Computed values

At the r²SCAN level, RhNbSb (space group #216) shows a niobium 4d occupation number per atom of 4.2, a Nb 4d-band center vs. E$_{F}$ (occupied states) of -3.09 eV, a rhodium 4d occupation number per atom of 8.3, a Rh 4d-band center vs. E$_{F}$ (occupied states) of -4.20 eV, an antimony 5s occupation number per atom of 1.5 and a Sb 5s-band center vs. E$_{F}$ (occupied states) of -11.20 eV.
At the r²SCAN level, Ag12InAl3 (space group P4/mmm) shows an aluminum 3p occupation number per atom of 2.6 and an Al 3p-band center vs. E$_{F}$ (occupied states) of -3.49 eV.
At the r²SCAN level, LaYMn2Si2C (space group Cm) shows a lanthanum 5d occupation number per atom of 2.3, a lanthanum 4f occupation number per atom of 0.2, a La 4f-band center vs. E$_{F}$ (occupied states) of -1.93 eV, an yttrium 4d occupation number per atom of 2.0, a manganese 3d occupation number per atom of 5.6 and a Mn 3d-band center vs. E$_{F}$ (occupied states) of -2.74 eV.
At the r²SCAN level, CaYMgIn (space group F-43m) shows an yttrium 4d occupation number per atom of 2.3, an Y 4d-band center vs. E$_{F}$ (occupied states) of -1.62 eV, an indium 5s occupation number per atom of 1.4, an In 5s-band center vs. E$_{F}$ (occupied states) of -5.75 eV, an indium 5p occupation number per atom of 3.2 and an In 5p-band center vs. E$_{F}$ (occupied states) of -1.83 eV.
According to r²SCAN, GaAg$_{3}$Ba$_{3}$ (space group #12) has a barium 5p occupation number per atom of 6.0, a Ba 5p-band center vs. E$_{F}$ (occupied states) of -14.38 eV, a silver 4d occupation number per atom of 9.9, an Ag 4d-band center vs. E$_{F}$ (occupied states) of -4.98 eV, a gallium 4s occupation number per atom of 1.6 and a Ga 4s-band center vs. E$_{F}$ (occupied states) of -5.98 eV.
At the r²SCAN level, IrYGe (space group #189) shows a germanium 4p occupation number per atom of 3.0 and a Ge 4p-band center vs. E$_{F}$ (occupied states) of -3.13 eV.
According to r²SCAN, Pd$_{5}$Sb (space group #65) has a palladium 4d occupation number per atom of 9.4, a Pd 4d-band center vs. E$_{F}$ (occupied states) of -2.67 eV, an antimony 5s occupation number per atom of 1.6, a Sb 5s-band center vs. E$_{F}$ (occupied states) of -10.14 eV, an antimony 5p occupation number per atom of 3.0 and a Sb 5p-band center vs. E$_{F}$ (occupied states) of -4.92 eV.
According to r²SCAN, TaZrHf$_{2}$N$_{4}$ (space group #10) has a hafnium 5d occupation number per atom of 2.4, a Hf 5d-band center vs. E$_{F}$ (occupied states) of -5.10 eV, a zirconium 4d occupation number per atom of 2.6, a Zr 4d-band center vs. E$_{F}$ (occupied states) of -4.35 eV, a tantalum 5d occupation number per atom of 3.4 and a Ta 5d-band center vs. E$_{F}$ (occupied states) of -4.11 eV.
At the r2SCAN+rVV10 level, RbGa3I4 (space group Cmmm) shows a rubidium 4p occupation number per atom of 6.0, a band center ε_4p − E$_{VBM}$ of occupied Rb states of -10.65 eV, a gallium 4s occupation number per atom of 2.0, a band center ε_4s − E$_{VBM}$ of occupied Ga states of -3.73 eV, a gallium 4p occupation number per atom of 1.0 and an iodine 5p occupation number per atom of 5.3.
At the r²SCAN level, PbTa$_{3}$P$_{6}$O$_{24}$ (space group #146) shows a phosphorus 3p occupation number per atom of 1.0, a band center ε_3p − E$_{VBM}$ of occupied P states of -6.91 eV, an oxygen 2p occupation number per atom of 5.0 and a band center ε_2p − E$_{VBM}$ of occupied O states of -4.67 eV.
According to r²SCAN, AlZn$_{4}$Ag$_{7}$ (space group #12) has a silver 4d occupation number per atom of 9.8, an Ag 4d-band center vs. E$_{F}$ (occupied states) of -5.35 eV, a zinc 3d occupation number per atom of 10, a Zn 3d-band center vs. E$_{F}$ (occupied states) of -7.82 eV, an aluminum 3p occupation number per atom of 3.0 and an Al 3p-band center vs. E$_{F}$ (occupied states) of -3.64 eV.
At the r2SCAN+U level, In$_{3}$MnO$_{6}$ (space group #148) shows an oxygen 2p occupation number per atom of 5.0 and a band center ε_2p − E$_{VBM}$ of occupied O states of -3.89 eV.
According to r²SCAN, In$_{3}$Ti$_{4}$Y$_{2}$C$_{3}$ (space group #15) has an yttrium 4d occupation number per atom of 2.1, a titanium 3d occupation number per atom of 2.7, a Ti 3d-band center vs. E$_{F}$ (occupied states) of -2.14 eV, an indium 5s occupation number per atom of 1.0, an In 5s-band center vs. E$_{F}$ (occupied states) of -6.18 eV and an indium 5p occupation number per atom of 2.5.
According to r²SCAN, Sc8CAs3S3 (space group R-3m) has a scandium 3d occupation number per atom of 1.9, a Sc 3d-band center vs. E$_{F}$ (occupied states) of -2.94 eV, a carbon 2p occupation number per atom of 3.5, a C 2p-band center vs. E$_{F}$ (occupied states) of -2.70 eV, an arsenic 4s occupation number per atom of 1.5 and an As 4s-band center vs. E$_{F}$ (occupied states) of -11.44 eV.
According to r2SCAN+rVV10, CdC$_{2}$O$_{4}$·3H$_{2}$O (space group #2) has an oxygen 2p occupation number per atom of 4.9 and a band center ε_2p − E$_{VBM}$ of occupied O states of -3.41 eV.
According to r²SCAN, Np$_{2}$LiNa$_{3}$S$_{6}$ (space group #12) has a neptunium 6d occupation number per atom of 2.3, a neptunium 5f occupation number per atom of 3.9, a band center ε_5f − E$_{VBM}$ of occupied Np states of -0.71 eV, a sulfur 3p occupation number per atom of 4.8 and a band center ε_3p − E$_{VBM}$ of occupied S states of -1.94 eV.
According to r2SCAN+rVV10, BiPaS4 (space group P2/m) has a bismuth 6s occupation number per atom of 2.0, a band center ε_6s − E$_{VBM}$ of occupied Bi states of -9.33 eV, a bismuth 6p occupation number per atom of 2.1, a protactinium 6d occupation number per atom of 2.7, a protactinium 5f occupation number per atom of 1.7 and a band center ε_5f − E$_{VBM}$ of occupied Pa states of -1.09 eV.
At the r²SCAN level, In$_{3}$Ag$_{2}$Ba (space group #63) shows an indium 5p occupation number per atom of 2.5 and an In 5p-band center vs. E$_{F}$ (occupied states) of -2.69 eV.
At the r²SCAN level, Fe2Co2Al (space group R-3m) shows an iron 3d occupation number per atom of 6.7, a Fe 3d-band center vs. E$_{F}$ (occupied states) of -2.98 eV, a cobalt 3d occupation number per atom of 7.8, a Co 3d-band center vs. E$_{F}$ (occupied states) of -2.65 eV, an aluminum 3p occupation number per atom of 2.8 and an Al 3p-band center vs. E$_{F}$ (occupied states) of -3.98 eV.
According to r²SCAN, Sc8Fe2Ag (space group Imm2) has a scandium 3d occupation number per atom of 1.9, a Sc 3d-band center vs. E$_{F}$ (occupied states) of -1.08 eV, an iron 3d occupation number per atom of 6.8, a Fe 3d-band center vs. E$_{F}$ (occupied states) of -2.11 eV, a silver 4d occupation number per atom of 9.7 and an Ag 4d-band center vs. E$_{F}$ (occupied states) of -5.37 eV.
According to r²SCAN, CuSrBaGe$_{2}$Si (space group #69) has a barium 5p occupation number per atom of 6.0, a Ba 5p-band center vs. E$_{F}$ (occupied states) of -13.47 eV, a copper 3d occupation number per atom of 9.8, a Cu 3d-band center vs. E$_{F}$ (occupied states) of -3.17 eV, a germanium 4s occupation number per atom of 1.5 and a Ge 4s-band center vs. E$_{F}$ (occupied states) of -8.50 eV.
At the r²SCAN level, CrGdOS$_{2}$ (space group #12) shows an oxygen 2p occupation number per atom of 4.9, a band center ε_2p − E$_{VBM}$ of occupied O states of -4.15 eV, a sulfur 3p occupation number per atom of 4.7 and a band center ε_3p − E$_{VBM}$ of occupied S states of -3.21 eV.
According to r²SCAN, SnHf$_{3}$C (space group #63) has a hafnium 5d occupation number per atom of 3.0, a Hf 5d-band center vs. E$_{F}$ (occupied states) of -2.48 eV, a tin 5s occupation number per atom of 1.3, a Sn 5s-band center vs. E$_{F}$ (occupied states) of -8.29 eV, a tin 5p occupation number per atom of 3.0 and a Sn 5p-band center vs. E$_{F}$ (occupied states) of -3.15 eV.
At the r²SCAN level, Sr2CuUS5 (space group Cmc21) shows a copper 3d occupation number per atom of 9.7, a band center ε_3d − E$_{VBM}$ of occupied Cu states of -2.07 eV, a uranium 6d occupation number per atom of 2.7, a uranium 5f occupation number per atom of 2.8, a band center ε_5f − E$_{VBM}$ of occupied U states of -1.53 eV and a sulfur 3p occupation number per atom of 4.8.